Simulation summary

We ran hybrid DFT (HSE06) on neutral Ba_Sr (12-fold site) in tetragonal ZnSr₂Ba [P4mm] (32-atom supercell, referenced to the pure elements) (remark: doubtful: it includes the strain energy of another functional's geometry) and found that its formation energy is 0.1 eV.

When a neutral Li interstitial in Zn4S2SeTe [I-4] (32-atom cell, from the pure elements) is calculated with optB88-vdW (remark: doubtful: it includes the strain energy of another functional's geometry), the formation energy is 0.8 eV.

We ran hybrid DFT (HSE06) on neutral V_Ag in orthorhombic Zn₃AgBa₄ [Pmm2] (32-atom supercell, referenced to the pure elements) (remark: doubtful: it includes the strain energy of another functional's geometry) and found that its formation energy is 0.8 eV.

When neutral Vac_Ag in rhombohedral VAgF₆ [R3̄] (32-atom supercell, referenced to the pure elements) is calculated with DFT (PBEsol), the formation energy is 1.4 eV.

We ran LAK on a neutral Al vacancy (site 2 of 5) in GaAl5N5P [Cm] (36-atom cell, from the pure elements) (remark: doubtful: it includes the strain energy of another functional's geometry) and found that its formation energy is 2.3 eV.

When a neutral O vacancy (2-fold site) in a sheet of WMo2O8 (33-atom cell, from the pure elements) is calculated with optPBE-vdW (remark: doubtful: it includes the strain energy of another functional's geometry), the formation energy is 4.6 eV.

When a neutral Sr vacancy in Sr2AuZn4Al3 [P-4m2] (40-atom cell, from the pure elements) is calculated with DFT (PBEsol), the formation energy is 3.1 eV.

When neutral Au_Y in trigonal InAuY [P31m] (27-atom supercell, referenced to the pure elements) is calculated with MACE-MPA-0 (machine-learned potential), the formation energy is 2.3 eV.

When neutral V_Ge in orthorhombic La₅Ge₂Te [Fmmm] (32-atom supercell, referenced to the pure elements) is calculated with hybrid DFT (HSE06) (remark: doubtful: it includes the strain energy of another functional's geometry), the formation energy is 2.5 eV.

We ran PET-MAD-S 1.6 (machine-learned potential) on neutral Zn_La in tetragonal Al₃GaZn₄La₂ [P4̄m2] (30-atom supercell, referenced to the pure elements) and found that its formation energy is 3.8 eV.

When neutral Ca_Ga (site 2 of 3) in tetragonal Ga₄InPt₃Ca₂ [P4̄m2] (30-atom supercell, referenced to the pure elements) is calculated with hybrid DFT (HSE06) (remark: doubtful: it includes the strain energy of another functional's geometry), the formation energy is 1.0 eV.

When neutral V_Cl (site 2 of 2) in rhombohedral Sn₂NaKCl₆ [R3] (40-atom supercell, referenced to the pure elements) is calculated with hybrid DFT (HSE06) (remark: doubtful: it includes the strain energy of another functional's geometry), the formation energy is 3.3 eV.

When neutral Bᵢ in tetragonal TiHfGe [I4/mmm] (30-atom supercell, referenced to the pure elements) is calculated with r2SCAN+SOC (remark: doubtful: it includes the strain energy of another functional's geometry), the formation energy is -0.4 eV.

When a neutral Ge vacancy (next to 4 Cu and 4 Ta) in TaCuGe2 [P4/nmm] (32-atom cell, from the pure elements) is calculated with hybrid DFT (HSE06) (remark: doubtful: it includes the strain energy of another functional's geometry), the formation energy is 1.8 eV.

We ran DFT (LDA) on a neutral Ta-on-Al antisite in TaFe2Al [P4/mmm] (32-atom cell, from the pure elements) (remark: doubtful: it includes the strain energy of another functional's geometry) and found that its formation energy is 0.8 eV.

We ran AM05 on neutral Cd_Te (site 1 of 2) in tetragonal Cd₆SSe₂Te₃ [P4̄m2] (24-atom supercell, referenced to the pure elements) (remark: doubtful: it includes the strain energy of another functional's geometry) and found that its formation energy is 3.0 eV.

We ran DFT (PBEsol) on neutral Ni_V in tetragonal InNi₆V [P4/mmm] (32-atom supercell, referenced to the pure elements) and found that its formation energy is 1.7 eV.

We ran DFT (PBEsol) on neutral V_P in monoclinic Ga₂InPAs₂ [Cm] (36-atom supercell, referenced to the pure elements) and found that its formation energy is 2.7 eV.

We ran r2SCAN+D3(BJ) on a neutral P vacancy in LaZnPS [R-3m] (32-atom cell, from the pure elements) and found that its formation energy is 3.0 eV.

When a neutral Ga vacancy (site 6 of 6) in Ga6Al2N5P3 [Pm] (32-atom cell, from the pure elements) is calculated with DFT (LDA) (remark: doubtful: it includes the strain energy of another functional's geometry), the formation energy is 3.1 eV.

We ran DFT (LDA) on neutral V_Zn (site 1 of 5) in rhombohedral Zn₅Cd₂S₇ [R3m] (42-atom supercell, referenced to the pure elements) (remark: doubtful: it includes the strain energy of another functional's geometry) and found that its formation energy is 4.2 eV.

We ran DFT (r2SCAN) on a neutral Co-on-Ni antisite (site 1 of 2) in CoPtNi6 [P-6m2] (24-atom cell, from the pure elements) and found that its formation energy is -0.2 eV.

When neutral Hᵢ in tetragonal Rh₅MnSe₈ [I4̄m2] (28-atom supercell, referenced to the pure elements) is calculated with AM05 (remark: doubtful: it includes the strain energy of another functional's geometry), the formation energy is -0.4 eV.

We ran DFT (r2SCAN) on a neutral Mg vacancy (site 2 of 2) in Mg3Cd4ZnO8 [Pmm2] (32-atom cell, from the pure elements) and found that its formation energy is 7.7 eV.